DFT results

Calculations on slip by 1/2[1-10] on (111) in InAs [F-43m] (in the shuffle set, under 3% tensile strain along the plane's normal, counting the work against that constant stress) with r²SCAN (remark: not checked against measurements) yield an unstable stacking energy, atoms relaxed only perpendicular to the fault plane of 871 mJ/m², a fractional slip displacement at the energy maximum, relaxed only along the plane normal of 0.5 and an ideal shear strength (atoms relaxed only normal to the slip plane) of 6.70 GPa.
With LDA on r²SCAN geometries, we obtain for slip by 1/2[1-10] on (111) in CoSi2 [Fm-3m] (between atomic planes 1.54 Å apart, under 3% compressive strain along the plane's normal, counting the work against that constant stress) (remark: not checked against measurements) a γus (normal and lateral relaxation) of 1325 mJ/m².
With PBEsol on r²SCAN geometries, we obtain for slip by [010] on (001) in PdSi [Pnma] (between atomic planes 0.88 Å apart, axes b < a < c) (remark: not checked against measurements) a γus (normal and lateral relaxation) of 1211 mJ/m².
With r²SCAN, we obtain for 1/3[21̄1̄0](0001) slip in carborundum (SiC) [P6₃mc] (4H polytype, in the shuffle set, under 3% compressive strain along the plane's normal, counting the work against that constant stress) (remark: not checked against measurements) a γus (normal and lateral relaxation) of 4096 mJ/m² and a u_max/u_slip on the γ-line, relaxed both normal to the plane and sideways of 0.5.
Calculations on slip by 1/2[1-10] on (111) in ZnS [F-43m] (in the glide set) with HSE06 on r²SCAN geometries (remark: not checked against measurements) yield a γus (normal and lateral relaxation) of 769 mJ/m².
Calculations on 1/2[11̄0](111) slip in boron monoarsenide (BAs) [F4̄3m] (in the shuffle set) with PBEsol on r²SCAN geometries (remark: not checked against measurements) yield an unstable stacking energy, atoms relaxed only perpendicular to the fault plane of 2940 mJ/m².
Calculations on slip by 1/2[1-10] on (111) in AuAl2 [Fm-3m] (between atomic planes 0.87 Å apart, between its closer planes) with RPBE on r²SCAN geometries (remark: not checked against measurements) yield an unstable stacking energy, atoms relaxed only perpendicular to the fault plane of 1722 mJ/m².
With PBEsol on r²SCAN geometries, we obtain for slip by [010] on (001) in Cu3Ge [Pmmn] (between atomic planes 1.48 Å apart, axes b < c < a) (remark: not checked against measurements; the true top may lie between two points) a γus (normal and lateral relaxation) of 829 mJ/m².
With PBEsol on r²SCAN geometries, we obtain for slip by 1/2[1-10] on (111) in AlSb [F-43m] (in the shuffle set, with 10×10²⁰ free electrons per cm³) (remark: not checked against measurements) an unstable stacking energy, atoms relaxed only perpendicular to the fault plane of 576 mJ/m².
Calculations on 1/6[112̄](111) slip in aluminium arsenide (AlAs) [F4̄3m] (in the glide set, under 3% compressive strain along the plane's normal, counting the work against that constant stress) with PBEsol on r²SCAN geometries (remark: not checked against measurements) yield an unstable stacking energy, atoms relaxed only perpendicular to the fault plane of 1423 mJ/m² and a GSFE at full slip (normal relaxation only) of 29.1 mJ/m².
Calculations on shear displacement by [0001] across the (101̄0) plane in gallium monoarsenide (GaAs) [P6₃mc] (between atomic planes 2.31 Å apart) with HSE06 on r²SCAN geometries (remark: not checked against measurements; the true top may lie between two points) yield an unstable stacking energy, atoms relaxed only perpendicular to the fault plane of 1547 mJ/m².
With HSE06 on r²SCAN geometries, we obtain for slip by 1/2[1-10] on (111) in ZnSe [F-43m] (in the shuffle set, under 2% compressive biaxial strain in the plane) (remark: not checked against measurements) a γus (normal and lateral relaxation) of 709 mJ/m².
With r²SCAN, we obtain for slip by 1/2[1-10] on (111) in Ag [Fm-3m] (remark: not checked against measurements) a γus (normal and lateral relaxation) of 103 mJ/m² and a u_max/u_slip on the γ-line, relaxed both normal to the plane and sideways of 0.26.
With r²SCAN, we obtain for 1/3[1̄21̄0](101̄0) slip in titanium (Ti) [P6₃/mmc] (under 2% tensile biaxial strain in the plane) (remark: not checked against measurements; this method probably overstates the magnetism) a γus (normal and lateral relaxation) of 359 mJ/m² and a u_max/u_slip on the γ-line, relaxed both normal to the plane and sideways of 0.4.
With LDA on r²SCAN geometries, we obtain for slip by 1/3[1-100] on (0001) in Re [P63/mmc] (remark: not checked against measurements) an unstable stacking energy, atoms relaxed only perpendicular to the fault plane of 762 mJ/m² and a GSFE at full slip (normal relaxation only) of 230 mJ/m².
Calculations on 1/3[1̄21̄0](101̄1) slip in elemental magnesium (Mg) [P6₃/mmc] with RPBE on r²SCAN geometries (remark: not checked against measurements) yield an unstable stacking energy, atoms relaxed only perpendicular to the fault plane of 306 mJ/m².
With LDA on r²SCAN geometries, we obtain for 1/2[11̄0](111) slip in gallium(III) antimonide (GaSb) [F4̄3m] (in the shuffle set, with 10×10²⁰ free electrons per cm³) (remark: not checked against measurements) a γus (normal and lateral relaxation) of 565 mJ/m².
With r²SCAN, we obtain for 1/2[111̄](112) slip in iron monoaluminide (FeAl) [Pm3̄m] (remark: not checked against measurements) an unstable stacking energy, atoms relaxed only perpendicular to the fault plane of 1195 mJ/m², a fractional slip displacement at the energy maximum, relaxed only along the plane normal of 0.5, an ideal shear strength (atoms relaxed only normal to the slip plane) of 17.14 GPa and a GSFE at full slip (normal relaxation only) of 449 mJ/m².
With HSE06 on r²SCAN geometries, we obtain for 1/3[1̄21̄0](101̄0) slip in indium monophosphide (InP) [P6₃mc] (between atomic planes 2.41 Å apart) (remark: not checked against measurements) an unstable stacking energy, atoms relaxed only perpendicular to the fault plane of 1063 mJ/m².
With LDA on r²SCAN geometries, we obtain for 1/6[112̄](111) slip in zinc telluride (ZnTe) [F4̄3m] (in the glide set, with 10×10²⁰ free electrons per cm³) (remark: not checked against measurements) an unstable stacking energy, atoms relaxed only perpendicular to the fault plane of 701 mJ/m² and a GSFE at full slip (normal relaxation only) of 20.3 mJ/m².
Calculations on 1/3[112̄0](0001) slip in aluminum(III) oxide (Al₂O₃) [R3̄c] (between atomic planes 0.48 Å apart) with r²SCAN (remark: not checked against measurements; the true top may lie between two points) yield a γus (normal and lateral relaxation) of 2540 mJ/m² and a u_max/u_slip on the γ-line, relaxed both normal to the plane and sideways of 0.6.
Calculations on slip by 1/3[-12-10] on (10-10) in Os [P63/mmc] (under 3% tensile strain along the plane's normal, counting the work against that constant stress) with LDA on r²SCAN geometries (remark: not checked against measurements) yield an unstable stacking energy, atoms relaxed only perpendicular to the fault plane of 1185 mJ/m².
With PBEsol on r²SCAN geometries, we obtain for 1/6[112̄](111) slip in indium monoantimonide (InSb) [F4̄3m] (in the glide set, under 2% compressive biaxial strain in the plane) (remark: not checked against measurements) an unstable stacking energy, atoms relaxed only perpendicular to the fault plane of 935 mJ/m² and a GSFE at full slip (normal relaxation only) of 31.9 mJ/m².
With LDA on r²SCAN geometries, we obtain for 1/3[1̄21̄0](101̄0) slip in indium mononitride (InN) [P6₃mc] (between atomic planes 2.03 Å apart, under 2% tensile biaxial strain in the plane) (remark: not checked against measurements) an unstable stacking energy, atoms relaxed only perpendicular to the fault plane of 1640 mJ/m².
Calculations on 1/3[11̄00](0001) slip in cadmium(II) selenide (CdSe) [P6₃mc] (in the glide set) with PBEsol on r²SCAN geometries (remark: not checked against measurements) yield an unstable stacking energy, atoms relaxed only perpendicular to the fault plane of 602 mJ/m² and a GSFE at full slip (normal relaxation only) of 2.9 mJ/m².
Calculations on shear displacement by [100] across the (001) plane in nickel disilicide (NiSi₂) [Fm3̄m] (between atomic planes 1.31 Å apart, under 3% compressive strain along the plane's normal, counting the work against that constant stress) with r²SCAN (remark: not checked against measurements) yield an unstable stacking energy, atoms relaxed only perpendicular to the fault plane of 1897 mJ/m², a fractional slip displacement at the energy maximum, relaxed only along the plane normal of 0.38 and an ideal shear strength (atoms relaxed only normal to the slip plane) of 19.71 GPa.
With r²SCAN, we obtain for shear displacement by [001] across the (110) plane in nickel monoaluminide (NiAl) [Pm3̄m] (under 2% tensile biaxial strain in the plane) (remark: not checked against measurements) a γus (normal and lateral relaxation) of 785 mJ/m² and a u_max/u_slip on the γ-line, relaxed both normal to the plane and sideways of 0.3.